When NaAu31S16 (R-3m) is calculated with B3LYP, the mean atomic volume is 26.6 A^3/atom.

We ran r2SCAN+D4 on the (001) surface of ScSbSe3 (P21/m) and found that its IP is 5.47 eV.

We ran a search for surface states (r2SCAN) on SrSiO₃ (Pm3̄m) (face: (1 0 0)) and found that its theoretical extension of filled surface states into the gap from the valence band edge is 1.24 eV.

When the (112̄2) facet of Nb₅Ge₃C (P6₃/mcm) is calculated with r²SCAN, the work function Φ is 4.25 eV.

We ran r²SCAN on Tm₇TiTa₈C₁₆ (P1̄) (remark: 4f moments left out) and found that its magnetization M is 0.00 Bohr magnetons per atom.

When Ba₂₄NiMo₇O₄₈ (P1) is calculated with r²SCAN, the volumetric mass density is 6.19 g/cm³, the decomposition energy ΔEd (compound minus competing phases) is 24 meV atom⁻¹ and the cohesive energy is 5.58 eV per atom.

We ran HSE06 on LiAlO2 (P41212) and found that its theoretical Eg^dir is 6.55 eV.

When the (202̄1) facet of Mn₃Ni (P6₃/mmc) is calculated with r²SCAN, the surface formation energy is 1.73 J m-2.

When Nb2IrB2 (Pnnm) is calculated with r²SCAN, the heat of formation is -0.76 eV per atom.

When AgCrSe₂ (R3m) is calculated with r²SCAN, the shear modulus of elasticity is 26 GPa and the Young modulus is 69 GPa.

When the (111) facet of CsCl-type TiOs is calculated with r²SCAN, the surface formation energy is 3.54 J m-2.

We ran a hydrogen-like model (on r2SCAN+rVV10's band mass) on Hᵢ in Ag₂HgGeTe₂Se₂ (C2) (remark: a hydrogen-like estimate) and found that its deepest defect transition level, from the nearer of the VBM and CBM is 0.01 eV and its donor level below the CBM is 0.01 eV.

When the (100) facet of Sr₈Ga₈O₁₉ (Cm) is calculated with r²SCAN, the surface formation energy is 1.15 J m-2.

We ran r²SCAN on Co₈Ga (I4/mmm) and found that its magnetization M is 1.55 Bohr magnetons per atom.

We ran r²SCAN on the (311̄) facet of Hf₂Ta₂C₃ (C2/m) (remark: on (31−1), with the saddle 0.41 eV below the gas) and found that its H₂O dissociation barrier starting from the gas-phase molecule at the r2SCAN level is 0.00 eV.

We ran HSE06 with spin-orbit coupling where it matters, at 300 K on Ba₃In₂O₆ (I4/mmm) and found that its electron density-of-states effective mass (HSE06) is 0.41 mₑ.

When Bi₂Te₂O₇ (C2/m) is calculated with r²SCAN, the mean atomic volume is 16.8 A^3/atom.

When TiRh₂Cu (Fm3̄m) is calculated with r2SCAN+rVV10, the magnetization M is 0.00 Bohr magnetons per atom.

We ran r2SCAN+rVV10 on BiSb₃Te₆ (R3m) and found that its heat of formation is -0.17 eV per atom.

When the (312̄) facet of TiV₄W (C2/m) is calculated with r²SCAN, the work function Φ is 4.63 eV.

We ran r²SCAN on the (001) surface of HfMoN (P4/nmm) (remark: on (001), O next to Hf, H to N) and found that its H₂O dissociated-state energy with the fragments next to each other (r2SCAN meta-GGA) is -0.61 eV.

When Ag₆Au₇ (C2/m) (spin-restricted) is calculated with r2SCAN+rVV10, the volumetric mass density is 14.28 g/cm³, the cohesive energy is 3.49 eV per atom and the density of states at the Fermi level is 0.261 per eV per atom.

We ran G0W0@r2SCAN on Ca₃TiO₅ (I4/mcm) and found that its theoretical G0W0 band gap is 5.35 eV.

When Pb₄TiO₆ (Cc) is calculated with PBE0, the Eg (PBE0) is 4.00 eV.

When the (201̄) facet of YMg₅Pd₆ (Cmmm) is calculated with r²SCAN, the work function Φ is 3.91 eV.

We ran r2SCAN+rVV10 on Tl2SiSe3 (P-1) and found that its theoretical Eg^dir is 1.89 eV.

We ran HSE06+D3 on CdIn₄As₄Se (R3m) and found that its theoretical band gap Eg is 0.58 eV.

When a neutral Se vacancy in Cu2MgGeSe4 (I-42m) (Se-rich) is calculated with r²SCAN, the defect formation enthalpy ΔHf is 2.33 eV.

When As on O's site in LaYO2(O2) (Cm) is calculated with the study of a defect (r2SCAN, against HSE06's band edges), the energy of formation of the defect with the Fermi energy at the gap centre, in the growth limit that favours it is 8.03 eV.

When Ta₃Al₂N (P4₁32) is calculated with RPBE, the O adsorption energy (RPBE) is -2.474 eV.

We ran r2SCAN+rVV10 on PbSc3Te2 (Immm) and found that its heat of formation is -1.09 eV per atom.

When PbHgS (P21/m) is calculated with HSE06, the theoretical band gap Eg is 0.50 eV.